Simulation summary

Measurements on CoFe (Pm-3m) find an ordered moment of 2.9 μB (for Fe, ordered alloy, neutron diffraction and magnetometer). GGA-PBE predicts that CoFe in I41/amd has a DOS near E_F (about ±0.2 eV) of 1.148 states/eV per atom, a mean magnitude of the group velocity on the Fermi surface of 2.520 10⁵ m/s, a spin polarization P close to the Fermi level of -37.49 % and a highest spin magnetic moment among all atomic sites of 2.461 μB.
GGA-PBEsol predicts that YGaN2 in P4/mmm (remark: doubtful) has a DOS near E_F (about ±0.2 eV) of 0.138 states/eV per atom.
r²SCAN gives NiAs-type vanadium monosulfide a DOS near E_F (about ±0.2 eV) of 0.754 states/eV per atom and a mean magnitude of the group velocity on the Fermi surface of 3.578 10⁵ m/s.
PBE+D2 predicts that boron phosphide in Fmm2 has a DOS near E_F (about ±0.2 eV) of 0.044 states/eV per atom and an energy relative to zinc blende of 482.8 meV per atom.